GaInNSb(11-20) surface (space group P3m1, #156), 5.8 Å thin film
functional: DFT-PBE
remark: doubtful: it includes the strain energy of another functional's geometry
surface energy σ: 0.32 J/m2

L12 Pb3Na(111) surface, 14.0 Å thin film
functional: DFT-PBEsol
surface energy σ: 0.39 J/m2

tetragonal rutile SnO2(001) surface, 8.1 Å thin film
functional: DFT-PBE
surface energy σ: 1.83 J/m2

α-quartz SiO2(0001) surface, 5.4 Å thin film
functional: DFT-r2SCAN
remark: doubtful: it includes the strain energy of another functional's geometry
surface energy σ: 2.56 J/m2
experimental value: SiO2 (quartz, P3121): mean surface energy 0.78 J/m² (powder)

In2Ga3Sb5 (space group Imm2), (100) surface, 6.7 Å film
functional: WC
remark: doubtful: it includes the strain energy of another functional's geometry
surface energy σ: 0.54 J/m2

CdPd2La2(101) surface (space group P4/mbm, #127), 5.3 Å thin film
functional: r²SCAN+rVV10
remark: doubtful: it includes the strain energy of another functional's geometry
surface energy σ: 1.26 J/m2

rock-salt PbSe(110) surface (space group Fm-3m, #225), 4.4 Å thin film
functional: DFT-r2SCAN
remark: doubtful: it includes the strain energy of another functional's geometry
surface energy σ: 0.23 J/m2

2H-CuScO2(11-20) surface, 4.8 Å thin film
functional: rigid-ion Morse (force field)
surface energy σ: 1.21 J/m2